{"formula": "rhombohedral SrCaO2", "sg": "R-3m", "xc": "r²SCAN", "bulk over shear modulus": 1.53, "longitudinal sound speed [km/s]": 6.72, "transverse sound speed [km/s]": 3.97, "mean sound speed [km/s]": 4.40, "Debye temperature [K]": 526, "minimum lattice thermal conductivity [W/(m K)]": 1.3}
{"formula": "1T-molybdenum(IV) sulfide", "xc": "r2SCAN+rVV10", "remark": "metallic, and in good metals electrons carry most of the heat", "bulk over shear modulus": 1.36, "longitudinal sound speed [km/s]": 4.55, "transverse sound speed [km/s]": 2.77, "mean sound speed [km/s]": 3.06, "Debye temperature [K]": 349, "minimum lattice thermal conductivity [W/(m K)]": 0.82, "measured": "MoS2 (P63/mmc): Debye temperature = 290 K (calorimetric, fit at T near theta/2); MoS2 (molybdenite, P63/mmc): longitudinal speed of sound = 3.9 km/s, transverse speed of sound = 1.85 km/s"}
{"formula": "monoclinic La3Rh2Al4", "sg": "C2/m", "xc": "r²SCAN", "remark": "metallic, and in good metals electrons carry most of the heat", "bulk over shear modulus": 2.22, "longitudinal sound speed [km/s]": 4.42, "transverse sound speed [km/s]": 2.34, "mean sound speed [km/s]": 2.62, "Debye temperature [K]": 275, "minimum lattice thermal conductivity [W/(m K)]": 0.63}
{"formula": "orthorhombic Ca2NiPd2", "sg": "Immm", "xc": "r²SCAN", "remark": "metallic, and in good metals electrons carry most of the heat", "bulk over shear modulus": 2.51, "longitudinal sound speed [km/s]": 4.54, "transverse sound speed [km/s]": 2.32, "mean sound speed [km/s]": 2.59, "Debye temperature [K]": 284, "minimum lattice thermal conductivity [W/(m K)]": 0.69}
{"formula": "trigonal Ti8Ga2C3N3", "sg": "P-3m1", "xc": "r²SCAN", "remark": "metallic, and in good metals electrons carry most of the heat", "bulk over shear modulus": 1.34, "longitudinal sound speed [km/s]": 8.59, "transverse sound speed [km/s]": 5.25, "mean sound speed [km/s]": 5.80, "Debye temperature [K]": 764, "minimum lattice thermal conductivity [W/(m K)]": 2.1}
{"formula": "BaSrAs2", "sg": "P-62m", "xc": "r2SCAN+rVV10", "bulk over shear modulus": 1.81, "longitudinal sound speed [km/s]": 3.91, "transverse sound speed [km/s]": 2.20, "mean sound speed [km/s]": 2.45, "Debye temperature [K]": 227, "minimum lattice thermal conductivity [W/(m K)]": 0.45}
{"formula": "monoclinic Y2RhZn2", "sg": "C2/c", "xc": "r²SCAN", "remark": "metallic, and in good metals electrons carry most of the heat", "bulk over shear modulus": 4.23, "longitudinal sound speed [km/s]": 3.89, "transverse sound speed [km/s]": 1.65, "mean sound speed [km/s]": 1.87, "Debye temperature [K]": 203, "minimum lattice thermal conductivity [W/(m K)]": 0.53}
{"formula": "tetragonal BaCaAu2In", "sg": "I-4m2", "xc": "r²SCAN", "remark": "metallic, and in good metals electrons carry most of the heat", "bulk over shear modulus": 3.17, "longitudinal sound speed [km/s]": 2.93, "transverse sound speed [km/s]": 1.38, "mean sound speed [km/s]": 1.55, "Debye temperature [K]": 152, "minimum lattice thermal conductivity [W/(m K)]": 0.34}
{"formula": "tetragonal NpMn2Si2", "sg": "I4/mmm", "xc": "r²SCAN", "remark": "metallic, and in good metals electrons carry most of the heat", "bulk over shear modulus": 1.12, "longitudinal sound speed [km/s]": 4.89, "transverse sound speed [km/s]": 3.12, "mean sound speed [km/s]": 3.43, "Debye temperature [K]": 398, "minimum lattice thermal conductivity [W/(m K)]": 0.94}
{"formula": "Sr4YMg5", "sg": "P4/mmm", "xc": "r²SCAN", "remark": "metallic, and in good metals electrons carry most of the heat", "bulk over shear modulus": 1.61, "longitudinal sound speed [km/s]": 4.03, "transverse sound speed [km/s]": 2.35, "mean sound speed [km/s]": 2.61, "Debye temperature [K]": 238, "minimum lattice thermal conductivity [W/(m K)]": 0.46}
{"formula": "monoclinic uranyl molybdate (UMoO6)", "sg": "P21/c", "xc": "r²SCAN", "bulk over shear modulus": 0.94, "longitudinal sound speed [km/s]": 2.87, "transverse sound speed [km/s]": 1.90, "mean sound speed [km/s]": 2.08, "Debye temperature [K]": 243, "minimum lattice thermal conductivity [W/(m K)]": 0.57}
{"formula": "Ba2RhAg", "sg": "P21/m", "xc": "r²SCAN", "remark": "metallic, and in good metals electrons carry most of the heat", "bulk over shear modulus": 2.45, "longitudinal sound speed [km/s]": 2.65, "transverse sound speed [km/s]": 1.36, "mean sound speed [km/s]": 1.53, "Debye temperature [K]": 144, "minimum lattice thermal conductivity [W/(m K)]": 0.30}
{"formula": "trigonal NiAu2Sb6", "sg": "P-31m", "xc": "r2SCAN+rVV10", "remark": "metallic, and in good metals electrons carry most of the heat", "bulk over shear modulus": 2.28, "longitudinal sound speed [km/s]": 3.85, "transverse sound speed [km/s]": 2.03, "mean sound speed [km/s]": 2.27, "Debye temperature [K]": 233, "minimum lattice thermal conductivity [W/(m K)]": 0.52}
{"formula": "orthorhombic Ba2NbO3N", "sg": "Cmcm", "xc": "r²SCAN", "bulk over shear modulus": 2.01, "longitudinal sound speed [km/s]": 5.49, "transverse sound speed [km/s]": 3.01, "mean sound speed [km/s]": 3.35, "Debye temperature [K]": 393, "minimum lattice thermal conductivity [W/(m K)]": 0.99}
{"formula": "VO(HPO4)·2H2O", "sg": "P21/c", "xc": "r2SCAN+U+rVV10", "bulk over shear modulus": 1.49, "longitudinal sound speed [km/s]": 5.29, "transverse sound speed [km/s]": 3.15, "mean sound speed [km/s]": 3.48, "Debye temperature [K]": 499, "minimum lattice thermal conductivity [W/(m K)]": 1.5}
{"formula": "tetragonal La2AgGa", "sg": "P4/mmm", "xc": "r²SCAN", "remark": "metallic, and in good metals electrons carry most of the heat", "bulk over shear modulus": 2.38, "longitudinal sound speed [km/s]": 3.50, "transverse sound speed [km/s]": 1.81, "mean sound speed [km/s]": 2.03, "Debye temperature [K]": 201, "minimum lattice thermal conductivity [W/(m K)]": 0.44}
{"formula": "tetragonal Mg5In4", "sg": "I4/mmm", "xc": "r²SCAN", "remark": "metallic, and in good metals electrons carry most of the heat", "bulk over shear modulus": 3.11, "longitudinal sound speed [km/s]": 3.75, "transverse sound speed [km/s]": 1.78, "mean sound speed [km/s]": 2.00, "Debye temperature [K]": 209, "minimum lattice thermal conductivity [W/(m K)]": 0.50}
{"formula": "trigonal Ag2MnTi2S6", "sg": "P-31m", "xc": "r²SCAN", "bulk over shear modulus": 3.39, "longitudinal sound speed [km/s]": 4.41, "transverse sound speed [km/s]": 2.03, "mean sound speed [km/s]": 2.29, "Debye temperature [K]": 254, "minimum lattice thermal conductivity [W/(m K)]": 0.66}
{"formula": "tetragonal Fe2NiPt4Cu", "sg": "P4mm", "xc": "r²SCAN", "remark": "metallic, and in good metals electrons carry most of the heat", "bulk over shear modulus": 2.58, "longitudinal sound speed [km/s]": 4.65, "transverse sound speed [km/s]": 2.35, "mean sound speed [km/s]": 2.63, "Debye temperature [K]": 328, "minimum lattice thermal conductivity [W/(m K)]": 0.91}
{"formula": "orthorhombic La4Ni3Cu", "sg": "Pmm2", "xc": "r²SCAN", "remark": "metallic, and in good metals electrons carry most of the heat", "bulk over shear modulus": 5.04, "longitudinal sound speed [km/s]": 3.07, "transverse sound speed [km/s]": 1.22, "mean sound speed [km/s]": 1.38, "Debye temperature [K]": 144, "minimum lattice thermal conductivity [W/(m K)]": 0.38}
{"formula": "monoclinic La3NiC4", "sg": "C2/m", "xc": "r²SCAN", "remark": "metallic, and in good metals electrons carry most of the heat", "bulk over shear modulus": 3.30, "longitudinal sound speed [km/s]": 4.51, "transverse sound speed [km/s]": 2.10, "mean sound speed [km/s]": 2.36, "Debye temperature [K]": 272, "minimum lattice thermal conductivity [W/(m K)]": 0.72}
{"formula": "monoclinic caesium hydrogen sulfate", "xc": "r²SCAN", "bulk over shear modulus": 2.24, "longitudinal sound speed [km/s]": 2.97, "transverse sound speed [km/s]": 1.57, "mean sound speed [km/s]": 1.76, "Debye temperature [K]": 206, "minimum lattice thermal conductivity [W/(m K)]": 0.53}
{"formula": "orthorhombic V14WMo", "sg": "Cmmm", "xc": "r²SCAN", "remark": "metallic, and in good metals electrons carry most of the heat", "bulk over shear modulus": 3.06, "longitudinal sound speed [km/s]": 5.60, "transverse sound speed [km/s]": 2.67, "mean sound speed [km/s]": 3.00, "Debye temperature [K]": 374, "minimum lattice thermal conductivity [W/(m K)]": 1.1}
{"formula": "tetragonal Sc5CoNi4", "sg": "P4/mmm", "xc": "r²SCAN", "remark": "metallic, and in good metals electrons carry most of the heat", "bulk over shear modulus": 2.18, "longitudinal sound speed [km/s]": 5.72, "transverse sound speed [km/s]": 3.05, "mean sound speed [km/s]": 3.41, "Debye temperature [K]": 407, "minimum lattice thermal conductivity [W/(m K)]": 1.1}